At the DFT-PBEsol level, Al₁₀NbW (P312) (-3% strain along the [0001] axis, no transverse cell relaxation) (remark: doubtful) shows an electronic density of states near the Fermi level (within about 0.4 eV) of 0.294 states/eV per atom.

According to DFT-PBEsol, In₃Ag₁₂Au (Pmmm) has an electronic density of states near the Fermi level (within about 0.4 eV) of 0.291 states/eV per atom.

According to DFT-PBEsol, MoNb₇N₈ (Pmm2) (+0.8% equibiaxial strain in (010)) has an electronic density of states near the Fermi level (within about 0.4 eV) of 0.240 states/eV per atom, an E_strain of 2.869 meV/atom and a mean in-plane normal stress in the tension-positive convention of 5.669 GPa.

At the GFN1-xTB (tight binding) level, TaSi5Ge6 (P-4m2) (at 2 GPa) shows an electronic density of states near the Fermi level (within about 0.4 eV) of 0.597 states/eV per atom.

According to DFT-PBE, VWNb₂O₈ (C2/m) (remark: not the ground state) has an electronic density of states near the Fermi level (within about 0.4 eV) of 0.547 states/eV per atom, a spin polarization ratio near the Fermi energy of 10.65 % and a largest atomic spin magnetic moment of 1.470 μB.

According to DFT-PBEsol, Li3V3S5Se (Cm) (+1.5% biaxial strain in the (001) plane) has an electronic density of states near the Fermi level (within about 0.4 eV) of 0.521 states/eV per atom, an E_strain of 3.093 meV/atom and a mean in-plane normal stress in the tension-positive convention of 2.229 GPa.

According to DFT-PBEsol, TaCrC₂ (R3̄m) (spin polarisation off) (remark: doubtful) has an electronic density of states near the Fermi level (within about 0.4 eV) of 0.741 states/eV per atom.

According to MS2, Ir₃RhO₈ (Cmmm) (+2% equibiaxial strain in (001)) has an electronic density of states near the Fermi level (within about 0.4 eV) of 0.476 states/eV per atom.